With transition-state theory on PBEsol with r²SCAN+rVV10's prefactor, we obtain for Bi/W(100) (single adatom) (remark: the same calculation in r2SCAN+rVV10 missed its lab check on barriers) a single-path hopping rate in the most favorable direction at 25 °C of 0.00015 s⁻¹, a single-path hopping rate in the most favorable direction at 100 °C of 0.28 s⁻¹, a single-path hopping rate in the most favorable direction at 250 °C of 1400 s⁻¹ and a single-path hopping rate in the most favorable direction at 400 °C of 170000 s⁻¹. With transition-state theory on PBEsol with r²SCAN+rVV10's prefactor, we obtain for Y/Ag(111) (single adatom) (remark: the same calculation in r2SCAN+rVV10 missed its lab check on barriers; only a scale, as the barrier is under 3 kT) a single-path hopping rate in the most favorable direction at 25 °C of 5.5e+11 s⁻¹, a single-path hopping rate in the most favorable direction at 100 °C of 6.7e+11 s⁻¹, a single-path hopping rate in the most favorable direction at 250 °C of 8.6e+11 s⁻¹ and a single-path hopping rate in the most favorable direction at 400 °C of 9.8e+11 s⁻¹. With transition-state theory on rev-vdW-DF2 with r²SCAN+rVV10's prefactor, we obtain for Cr/H/Si(100)-(2×1) (single Cr adatom, one H per dimer atom) (remark: the same calculation in r2SCAN+rVV10 missed its lab check on barriers; the adatom is metastable, as it's lower once it enters or rearranges the surface; it lies within the top layers, so is no ordinary adatom; assumes that the spin changes freely along the path) a single-path hopping rate in the most favorable direction at 25 °C of 8700 s⁻¹, a single-path hopping rate in the most favorable direction at 100 °C of 490000 s⁻¹, a single-path hopping rate in the most favorable direction at 250 °C of 4.8e+07 s⁻¹ and a single-path hopping rate in the most favorable direction at 400 °C of 6.1e+08 s⁻¹. Calculations on a single Ag adatom on Ta(110) under 1.5% of biaxial compression with transition-state theory on RPBE with r²SCAN+rVV10's prefactor (remark: not checked against measurements) yield a single-path hopping rate in the most favorable direction at 25 °C of 1.5e+08 s⁻¹, a single-path hopping rate in the most favorable direction at 100 °C of 8.8e+08 s⁻¹, a single-path hopping rate in the most favorable direction at 250 °C of 6.8e+09 s⁻¹ and a single-path hopping rate in the most favorable direction at 400 °C of 2.1e+10 s⁻¹. Calculations on Pd/1T-SnS2 monolayer (single adatom) with transition-state theory on HSE06//r²SCAN+rVV10 with r²SCAN+rVV10's prefactor (remark: the same calculation in r2SCAN+rVV10 missed its lab check on barriers) yield a single-path hopping rate in the most favorable direction at 25 °C of 0.0044 s⁻¹, a single-path hopping rate in the most favorable direction at 100 °C of 5.1 s⁻¹, a single-path hopping rate in the most favorable direction at 250 °C of 16000 s⁻¹ and a single-path hopping rate in the most favorable direction at 400 °C of 1.4e+06 s⁻¹. With transition-state theory on r²SCAN+rVV10, we obtain for Pb/Ru(0001) (single adatom) (remark: this method missed its lab check on barriers; the program warned about an electronic state; only a scale, as the barrier is under 3 kT) a single-path hopping rate in the most favorable direction at 25 °C of 9.3e+10 s⁻¹, a single-path hopping rate in the most favorable direction at 100 °C of 1.4e+11 s⁻¹, a single-path hopping rate in the most favorable direction at 250 °C of 2.3e+11 s⁻¹ and a single-path hopping rate in the most favorable direction at 400 °C of 3e+11 s⁻¹. Calculations on a single Au adatom on Os(0001) with transition-state theory on r²SCAN+rVV10 (remark: this method missed its lab check on barriers; only a scale, as the barrier is under 3 kT) yield a single-path hopping rate in the most favorable direction at 250 °C of 6e+10 s⁻¹ and a single-path hopping rate in the most favorable direction at 400 °C of 1.2e+11 s⁻¹. With transition-state theory on PBEsol with r²SCAN+rVV10's prefactor, we obtain for one Ir adatom on strained Au(111) (ε_xx = ε_yy = +3%) (remark: not checked against measurements; the adatom is metastable, as it's lower once it enters or rearranges the surface; functionals disagree on its spin) a single-path hopping rate in the most favorable direction at 25 °C of 1.6e+09 s⁻¹, a single-path hopping rate in the most favorable direction at 100 °C of 7.2e+09 s⁻¹, a single-path hopping rate in the most favorable direction at 250 °C of 4e+10 s⁻¹ and a single-path hopping rate in the most favorable direction at 400 °C of 1.1e+11 s⁻¹. With transition-state theory on r²SCAN+rVV10, we obtain for Cr/Cu(110) (single adatom) (remark: this method missed its lab check on barriers) a single-path hopping rate in the most favorable direction at 25 °C of 3.2e+09 s⁻¹, a single-path hopping rate in the most favorable direction at 100 °C of 1.2e+10 s⁻¹ and a single-path hopping rate in the most favorable direction at 250 °C of 5.1e+10 s⁻¹. Calculations on a single In atom adsorbed on clean orthorhombic NiSi(010) (Pnma axes, b shortest) with transition-state theory on r²SCAN+rVV10 (remark: this method missed its lab check on barriers; probably depends on the cell's size; the thin slab distorts; the surface is metastable, as it has a lower form) yield a single-path hopping rate in the most favorable direction at 25 °C of 12000 s⁻¹, a single-path hopping rate in the most favorable direction at 100 °C of 550000 s⁻¹, a single-path hopping rate in the most favorable direction at 250 °C of 4.3e+07 s⁻¹ and a single-path hopping rate in the most favorable direction at 400 °C of 4.8e+08 s⁻¹. With transition-state theory on r²SCAN+rVV10 with PBEsol's prefactor, we obtain for a single Au adatom on Rh(111) under 3% of biaxial tension (remark: not checked against measurements; the slab's magnetism may be an artefact; only a scale, as the barrier is under 3 kT) a single-path hopping rate in the most favorable direction at 400 °C of 1.1e+11 s⁻¹. Calculations on an isolated Pb adatom on single-layer MoSe2 with transition-state theory on rev-vdW-DF2 (remark: the same calculation in r2SCAN+rVV10 missed its lab check on barriers; the prefactor is assumed, and may be tenfold off) yield a single-path hopping rate in the most favorable direction at 25 °C of 4.6e+10 s⁻¹ and a single-path hopping rate in the most favorable direction at 100 °C of 1.5e+11 s⁻¹.